Simulation summary

According to r²SCAN, the 193Ir Mössbauer effect in copper zinc iridium oxide CuZn2IrO6 (space group P21/c, No. 14) has an Ir quadrupole splitting of 3.41 mm/s, a Vzz(Ir) of 21.3 ×10²¹ V/m² and an electric field gradient asymmetry η at the iridium nucleus of 0.47. According to r²SCAN, the 197Au Mössbauer spectrum of YAuGa (space group P-6m2) has an Au quadrupole splitting of 4.42 mm/s, a Vzz(Au) of 41.7 ×10²¹ V/m² and an electric field gradient asymmetry η at the gold nucleus of 0.00. According to r²SCAN, the 197Au Mössbauer effect in scandium gold silicide Sc2AuSi2 (space group P4/mbm, No. 127) has an Au quadrupole splitting of -0.43 mm/s, a Vzz(Au) of -4.08 ×10²¹ V/m² and an electric field gradient asymmetry η at the gold nucleus of 0.00. According to r²SCAN, the 197Au Mössbauer effect in AuNb(PO4)2 (space group C2/m, No. 12) has an Au quadrupole splitting of -3.34 mm/s, a Vzz(Au) of -31.4 ×10²¹ V/m² and an electric field gradient asymmetry η at the gold nucleus of 0.16. According to r²SCAN, the 193Ir Mössbauer effect in Ca-Ir-In compound Ca2Ir2In3 (space group C2/m, No. 12) has an Ir quadrupole splitting of -3.47 mm/s, a Vzz(Ir) of -20.7 ×10²¹ V/m² and an electric field gradient asymmetry η at the iridium nucleus of 0.74. At the r²SCAN level, the 197Au Mössbauer effect in Ca-Au-Al compound CaAu4Al4 (space group P42/nmc, No. 137) shows an Au quadrupole splitting of -1.99 mm/s, a Vzz(Au) of -18.8 ×10²¹ V/m² and an electric field gradient asymmetry η at the gold nucleus of 0.09. According to r²SCAN, the 193Ir Mössbauer spectrum of BaIrGa3 (space group P-1) has an Ir quadrupole splitting of 2.53 mm/s, a Vzz(Ir) of 16.2 ×10²¹ V/m² and an electric field gradient asymmetry η at the iridium nucleus of 0.29. According to r²SCAN, the 197Au Mössbauer effect in Ag-Au-Sn compound AgAuSn2 (space group R3m, No. 160) has an Au quadrupole splitting of 0.71 mm/s, a Vzz(Au) of 6.66 ×10²¹ V/m² and an electric field gradient asymmetry η at the gold nucleus of 0.00. According to r²SCAN, the 193Ir Mössbauer effect in Sc-Ru-Ir compound Sc4RuIr2 (space group R-3m, No. 166) has an Ir quadrupole splitting of -0.11 mm/s, a Vzz(Ir) of -0.72 ×10²¹ V/m² and an electric field gradient asymmetry η at the iridium nucleus of 0.00. According to r²SCAN, the 193Ir Mössbauer spectrum of LaYIr2B2N2 (space group P4mm) has an Ir quadrupole splitting of 7.65 mm/s, a Vzz(Ir) of 49.5 ×10²¹ V/m² and an electric field gradient asymmetry η at the iridium nucleus of 0.08. According to r²SCAN, the 193Ir Mössbauer spectrum of Fe5IrPt2 (space group I4/mmm) has an Ir quadrupole splitting of 0.55 mm/s, a Vzz(Ir) of 3.56 ×10²¹ V/m² and an electric field gradient asymmetry η at the iridium nucleus of 0.00. According to r²SCAN, the 197Au Mössbauer effect in Ca-Mg-Au compound CaMg3Au4 (space group P4/mmm, No. 123) has an Au quadrupole splitting of 0.52 mm/s, a Vzz(Au) of 4.87 ×10²¹ V/m² and an electric field gradient asymmetry η at the gold nucleus of 0.21.